When the dissociation of adsorbed W(CH3)2 into adsorbed W(CH3) and CH3 on the Si-terminated (112) surface of tetragonal WSi2 is calculated with r2SCAN+rVV10//rev-vdW-DF2 (remark: this method puts whole depositions too far uphill), the reaction energy (each species adsorbed separately) is -0.51 eV.

When the reaction ZrCl2* + F* + HCl(g) → ZrCl3* + HF(g) at a top Zr atom (originally bonded to already come out onto the surface, 6.4 Å from its site, and has 6 F) on fluorine-terminated m-ZrO2(-111) with a F surface density of 18.0 nm⁻² (1.33 nm² supercell with the surface rebuilt) is calculated with rev-vdW-DF2//r2SCAN+rVV10 (remark: not checked against measurements; the surface has many rebuilt forms, and lower ones may exist; the surface is metastable, as it has a lower form), the reaction energy of the ligand's uptake is 0.26 eV.

When Sm-doped antipolar orthorhombic Pbca HfO2 with 18.8% Sm on the cation sites and 4.69% charge-compensating O vacancies on the O sites (fully relaxed Hf26Sm6O61 supercell, one special quasi-random structure) is calculated with r2SCAN+rVV10 (remark: not checked against measurements; the polar phase is strongly distorted; a more distorted form of the stress-free antipolar phase is lower), the energy relative to the polar Pca21 phase is 4.4 meV per formula unit.

When the sublimation 1/2 Zn2(C10H14NO)2(Et)2(s) → ZnC12H19NO(g) (C10H14NO has SMILES Cc1cccc(CC(C)(C)[O-])n1) (molecular crystal, space group P1, 1 formula unit per primitive cell) is calculated with r2SCAN-D4//rev-vdW-DF2 (remark: the same calculation in rev-vdW-DF2 missed its lab check on differences between like compounds), the static sublimation energy (no vibrations) is 161.1 kJ/mol and the sublimation enthalpy at 298 K (estimated as the static energy minus 2RT) is 156.1 kJ/mol.

We ran r2SCAN+rVV10 on pseudomorphic Al on Nb(110) (1 monolayer) and found that its work function is 4.34 eV, its shortest distance from the first layer to substrate Nb is 2.79 Å, its Bader charge per atom of the first layer is -0.08 e and its magnitude of the top layer's Hirshfeld spin moment per atom is 0.00 μB.

We ran optB88-vdW//rev-vdW-DF2 on Ti(N(CH3)2)2(HCl)(NH2)Cl adsorbed on N/Ti-terminated TiN(100) (remark: the same calculation in rev-vdW-DF2 missed its lab check) and found that its formation energy (against Ti(s), CH4(g), NH3(g), HCl(g) and H2(g)) is -3.39 eV.

We ran r2SCAN+rVV10 on Y-doped wurtzite Al0.67Sc0.33N with Y on 16.7% of cation sites (fully relaxed Al24Sc16Y8N48 supercell, one special quasi-random structure) and found that its effective coordination number of Al is 3.9, its mean bond length of Al is 1.920 Å, its effective coordination number of Sc is 4.0, its mean bond length of Sc is 2.102 Å, its effective coordination number of Y is 4.1 and its mean bond length of Y is 2.233 Å.

When oxygen vacancy occupied by one hydrogen atom in amorphous InGaZnO4 (quench rate 270 K/ps) (q = 0, H–Ga = 1.62 Å, H–In = 2.14 Å, nearest O at 2.78 Å from H) is calculated with r2SCAN meta-GGA (remark: a learned potential made the glass), the Bader charge of H is -0.45 e.

We ran DFT (PBEsol) on polar Pca2₁ ZrO2 containing Ga on 6.25% of cation sites together with compensating O-site vacancies on 1.56% of O sites ((111) film, +2% biaxial strain, Zr30Ga2O63 SQS cell, single domain, axis 1 = long axis, axis 3 ∥ P (fluorite reference)) (remark: not checked against measurements) and found that its elastic constant C44 is 63 GPa, its elastic constant C55 is 23 GPa and its elastic constant C66 is 78 GPa.

We ran transition-state theory on r2SCAN+rVV10 on the reaction O-H* + MoO2Cl2 → O-MoOCl2(OH)* on a-TiO2 (4.1 OH/nm²) (10 Pa gas pressure, 1.46 nm² cell) (remark: this method missed its lab check on sticking probabilities; a lower path may exist; one patch of a glass that a learned potential made; the product can fall back, so it assumes a further step that takes 1 s; with estimated vibrations) and found that its log10 of the net rate per site in s⁻¹, ignoring competing reactions (150 °C) is -1.4, its log10 of the net rate per site in s⁻¹, ignoring competing reactions (250 °C) is -2.1, its log10 of the net rate per site in s⁻¹, ignoring competing reactions (350 °C) is -4.0 and its log10 of the net rate per site in s⁻¹, ignoring competing reactions (450 °C) is -5.4.

We ran B2GP-PLYP-D3(BJ)//ωB97X-D3(BJ) on the gas-phase dissociative electron attachment e⁻ + Ir(EtCp)(CO) → Ir(CO) + EtCp⁻ (remark: not checked against measurements; a ground state's spin is unsure) and found that its thermochemical threshold energy at 0 K is 1.59 eV.

When HiPr-amd adsorbed on Ni/Si-terminated NiSi(111) (HiPr-amd: N,N'-diisopropylacetamidine) is calculated with rev-vdW-DF2 (remark: this method missed its lab check), the adsorption energy (negative if bound) is -2.34 eV and the formation energy (against CH4(g), NH3(g) and H2(g)) is 4.36 eV.

When the gas-phase reaction AlMe2(SMe) → AlMe2 + SMe is calculated with CCSD(T)//PBE0-D3(BJ) (remark: not checked against measurements), the bond dissociation enthalpy at 298 K is 382.8 kJ/mol.

When the reaction Si-N + H2S → Si-SH + H-N of one molecule with one Si-N bond in hydrogenated amorphous silicon carbonitride (SiCN:H) with 39% H (modelled as Si36N22C28H54) (at one 1.81 Å bond picked as typical, with the attacked Si bonded to 1 H, 1 N and 2 C, and the leaving N to 3 Si at angles of 109° and 123° to the bond) is calculated with PBE0-D3(BJ) on r2SCAN+rVV10 geometries (remark: the same calculation in r2SCAN+rVV10 missed its lab check on reaction energies; the glass is a bond-switching model; includes a lasting rearrangement of the glass), the reaction energy (from the free gas and the empty glass, negative if favourable) is 0.01 eV.

We ran rev-vdW-DF2 on the dissociation of adsorbed CH3NC(CH3)NC into adsorbed CH2NC(CH3)NC and H on Rh(111) and found that its C-H distance in the transition state (breaking bond) is 1.51 Å, its magnitude of the transition state's imaginary frequency (rigid slab) is 896 cm-1, its net Bader charge on the adsorbate in the transition state is -0.42 e and its zero-point correction to the forward barrier is -0.15 eV.

We ran LAK on r2SCAN geometries on a Zn atom (bonded to 4 O; 3.65 Å from the defect) (the higher in coupling of 2 such) at an O vacancy holding two H (charge +2; as one H on metal and a hydroxyl; the missing O was bonded to 2 Ga and 2 Zn; nearest metals Ga at 1.8 Å, Zn at 2.6 Å, Zn at 2.9 Å, Ga at 3.0 Å and Zn at 3.1 Å) in amorphous GaZnO_x (Ga/Zn = 1/1) (remark: such values missed their lab check; a learned potential made the glass) and found that its quadrupole coupling C_Q of ⁶⁷Zn is -10.6 MHz.

We ran scalar-relativistic r2SCAN on an isolated pair of neutral Mg and Sn atoms (lowest electronic state found, relative to the separate atoms) (remark: not checked against measurements) and found that its interaction energy (0.5 Å apart) is 1144.4 eV, its interaction energy (0.6 Å apart) is 659.4 eV, its interaction energy (0.7 Å apart) is 409.1 eV, its interaction energy (0.8 Å apart) is 263.2 eV, its interaction energy (0.9 Å apart) is 165.6 eV and its interaction energy (1 Å apart) is 104.5 eV.

We ran r2SCAN+rVV10 + transition-state theory with a kT/h prefactor on an undercoordinated Si atom with three O neighbours near the interface in model 2 of SiO2 on Si(001) (2.6 Å into the amorphous SiO2 from interface 1, total charge 0, reaction: Si-H + H′2 → Si-H′ + HH′) (remark: one path at one site in one model; the same calculation in HSE06 missed its lab check) and found that its log10 of the zero-point-corrected forward rate per second (at 125 °C) is -22.5, its log10 of the zero-point-corrected forward rate per second (at 400 °C) is -7.8, its log10 of the zero-point-corrected reverse rate per second (at 125 °C) is -21.9 and its log10 of the zero-point-corrected reverse rate per second (at 400 °C) is -7.5.

We ran r2SCAN-D4//ωB97X-D3(BJ) on the gas-phase reaction Mo(CO)5 + Si(OH)(NH2)3 → MoH(OSi(NH2)3)(CO)5 (second reactant: a molecular model of a silanol on nitride; surface modeled: silicon nitride) (remark: not checked against measurements) and found that its activation enthalpy at 298 K (from separated reactants, singlet path) is 70.0 kJ/mol.

We ran CCSD(T)//ωB97X-D3(BJ) on gaseous LaCl (name: lanthanum monochloride) (remark: not checked against measurements) and found that its anion vertical detachment energy is 1.14 eV.

We ran r2SCAN+rVV10 on MoCl5 adsorbed on a full inhibitor layer of butylamine (bound by BuNH2 → C4H10N* + ½ H2; 5.9 per nm²) on clean Mo(110) surface (supercell area of 1.54 nm²) (remark: not checked against measurements; it binds more strongly between the inhibitors; the adsorbed precursor is ionized, so this holds only at about one per cell) and found that its molecular adsorption energy (negative if bound) is -1.67 eV.

We ran ωB97M-V/SMD//B3LYP-D4 on the intermediate in the aqueous oxidation of the Si-Ge bond of SiH2(GeH3)-GeH3 (a cluster model of SiGe) by H2O2 with F⁻ (3 further explicit waters, etchant at 1 mol/L, its parts already together, multistep oxidation; at this point: adduct) and found that its Si-Ge Wiberg bond order (bond to the leaving group) is 0.79, its intrinsic atomic orbital charge on the central Si is 0.52 e, its intrinsic atomic orbital charge on the leaving Ge is 0.04 e and its Si-O Wiberg bond order (new bond) is 0.31.

We ran HSE06-D3(BJ)//r2SCAN+rVV10 on the reaction BCl3(g) + H* → BCl2* + HCl(g) (exchange with a surface group; the two bonds swap partners) at a surface Si atom on Si(110) surface with H termination (surface supercell of 1.25 nm²) (remark: not checked against measurements) and found that its activation barrier (from the adsorbed state) is 1.91 eV, its transition-state energy (relative to the separated reactants) is 1.55 eV, its reverse barrier (from the adsorbed products) is 1.04 eV and its overall barrier (largest rise from any state to a later one, desorption included) is 1.91 eV.

We ran B3LYP-D4/C-PCM on the intermediate in the aqueous cleavage of the B-O bond of B(OH)2-OSi(OH)3 (a cluster model of borosilicate glass) by water (helped by NH3) (3 further explicit waters, etchant at 1 mol/L, associative path; at this point: adduct) and found that its B-O distance (bond to the leaving group) is 1.463 Å.

When N interstitial migration in ruthenium metal (path: the lowest for long-range travel along one line) is calculated with RPBE, the migration barrier is 0.87 eV.

When the gas-phase dissociative ionization e⁻ + GaCl(OiPr) → GaCl + OiPr⁺ (rearranged) + 2 e⁻ is calculated with CCSD(T)//ωB97X-D3(BJ) (remark: not checked against measurements), the thermochemical threshold energy at 0 K is 7.28 eV.

We ran r2SCAN+rVV10//rev-vdW-DF2 on cyclo[CCHCHCHCHCH] adsorbed on Al-terminated γ-TiAl(110) (remark: the same calculation in rev-vdW-DF2 missed its lab check; the slab's lower magnetic state isn't used) and found that its formation energy (against CH4(g) and H2(g)) is 7.60 eV.

When the gas-phase dissociative electron attachment e⁻ + BMe2(NHMe) → BMe(NHMe)⁻ + CH3 is calculated with B2GP-PLYP-D3(BJ)//ωB97X-D3(BJ) (remark: not checked against measurements), the thermochemical threshold energy at 0 K is 4.28 eV.

When (benzene)(1,3-cyclohexadiene)ruthenium adsorbed on clean Co(0001) surface (supercell area of 0.84 nm²) is calculated with RPBE//r2SCAN+rVV10 (remark: not checked against measurements; crowded by its periodic images; the adsorbed molecule has a nearly broken bond), the molecular adsorption energy (negative if bound) is 0.65 eV.

We ran r2SCAN-D4/SMD//B3LYP-D4 on the aqueous reaction with reactants H2O2 and Si(OH)3(OHfF3) and products HfF3(OOH) and Si(OH)4 (undissociated solutes at 1 mol L⁻¹ in pure water, no explicit solvent molecules) (remark: checked against only a few measurements) and found that its Gibbs energy of reaction at 25 °C is -1.6 kJ/mol.

We ran DD-RSH-CAM on Ag at the Si position in sinoite (disilicon dinitride oxide) (remark: the carriers may be the host's own; a charge may not be stable) and found that its lowest stable charge is -5 e.

We ran transition-state theory on r2SCAN-D4//PBE0-D3(BJ) on the gas-phase reaction NbF5 + H2O → NbF4(OH) + HF (remark: not checked against measurements; the saddle lies below the separated products; the barrier from the reactants' complex may be much higher) and found that its log10 of the rate per molecule in s⁻¹ under 100 Pa of the co-reactant (200 °C) is 2.4, its log10 of the rate per molecule in s⁻¹ under 100 Pa of the co-reactant (300 °C) is 2.5 and its log10 of the rate per molecule in s⁻¹ under 100 Pa of the co-reactant (400 °C) is 2.6.